Formula	Symmetry	System	Method	Typical distance from In to the nearest In [Å]	Typical distance from In to the nearest Co [Å]	Typical distance from In to the nearest Si [Å]	Typical distance from Co to the nearest Co [Å]	Typical distance from Co to the nearest Si [Å]	Typical distance from Si to the nearest Si [Å]
CoSi2	Fm-3m	randomly placed In atoms on Si sites, 12.1 per 100 lattice sites, or 18% of the Si sites	PBEsol	2.86	2.51	2.74	3.59	2.25	2.56